Calculated properties

According to r²SCAN, a neutral vanadium antisite on the Sn site (10-fold site) in ZrV6Sn4 (space group C2/m) (33-atom supercell) has a mean outward NN displacement Δr around the defect of -0.077 Å and a greatest distance moved by any host atom of 0.217 Å.
At the r²SCAN level, the neutral Pt vacancy (VPt) (site 1 of 3) in Sr2Pt4Ga3Sn (space group P-4m2) (30-atom supercell) shows a mean outward NN displacement Δr around the defect of -0.079 Å and a greatest distance moved by any host atom of 0.109 Å.
According to r²SCAN, the neutral Cu vacancy (VCu) (8-fold site) in ZrCu5 (space group P6/mmm) (36-atom supercell) has a mean outward NN displacement Δr around the defect of -0.152 Å and a greatest distance moved by any host atom of 0.315 Å.
According to r²SCAN, a neutral O vacancy (site 3 of 3) in Ti3GeO8 (space group Cmmm) (24-atom cell) has a mean outward NN displacement Δr around the defect of -0.129 Å and a greatest distance moved by any host atom of 0.666 Å.
At the r²SCAN level, a neutral Zn-on-Mg antisite (site 1 of 2) in MgZnSiO4 (space group C2/m) (28-atom cell) shows a mean outward NN displacement Δr around the defect of 0.025 Å and a greatest distance moved by any host atom of 0.028 Å.
According to r²SCAN, the neutral Cu vacancy (VCu) in Pt2Cu2Al (space group R-3m) (35-atom supercell) has a mean outward NN displacement Δr around the defect of -0.013 Å and a greatest distance moved by any host atom of 0.044 Å.
At the r²SCAN level, a neutral In antisite on the As site (InAs) (site 1 of 2) in In4NAs3 (space group Amm2) (32-atom supercell) shows a mean outward NN displacement Δr around the defect of 0.179 Å and a greatest distance moved by any host atom of 0.309 Å.
According to r2SCAN+D3(BJ), the neutral Te vacancy (VTe) (6-fold site) in TeAs2 (space group P-3m1) (63-atom supercell) has a mean outward NN displacement Δr around the defect of 0.045 Å and a greatest distance moved by any host atom of 0.455 Å.
At the r²SCAN level, the neutral Ti vacancy (VTi) in Ti2PtPd (space group Cmmm) (32-atom supercell) shows a mean outward NN displacement Δr around the defect of -0.065 Å and a greatest distance moved by any host atom of 0.245 Å.
At the r²SCAN level, the neutral In vacancy (VIn) (site 1 of 4) in SrMg2In9 (space group P4/mmm) (24-atom supercell) shows a mean outward NN displacement Δr around the defect of -0.009 Å and a greatest distance moved by any host atom of 0.048 Å.
According to GGA-PBEsol, a neutral Ni vacancy (site 3 of 3) in FePt2Ni5 (space group Cmmm) (32-atom cell) has a mean outward NN displacement Δr around the defect of -0.018 Å and a greatest distance moved by any host atom of 0.080 Å.
According to r²SCAN, the neutral La vacancy (VLa) (16-fold site) in La2Pd5Zn2 (space group P4/mmm) (36-atom supercell) has a mean outward NN displacement Δr around the defect of -0.017 Å and a greatest distance moved by any host atom of 0.082 Å.
At the rVV10 level, the neutral Cl vacancy (VCl) (1-fold site) in FeCl4 (space group Cmmm) (40-atom supercell) shows a mean outward NN displacement Δr around the defect of 0.403 Å and a greatest distance moved by any host atom of 0.403 Å.
According to r²SCAN, a neutral As-on-P antisite (site 3 of 3) in Ga3Al3P5As (space group P2) (24-atom cell) has a mean outward NN displacement Δr around the defect of 0.054 Å and a greatest distance moved by any host atom of 0.059 Å.
According to r²SCAN, a neutral Ge antisite on the Rh site (GeRh) (site 1 of 3) in La2Rh4Ge3Si (space group P-4m2) (40-atom supercell) has a mean outward NN displacement Δr around the defect of 0.080 Å and a greatest distance moved by any host atom of 0.080 Å.
At the r²SCAN level, the neutral Zn vacancy (VZn) in ordered Mg2.5Zn0.5Ag (space group Pbam) (32-atom supercell) shows a mean outward NN displacement Δr around the defect of -0.059 Å and a greatest distance moved by any host atom of 0.131 Å.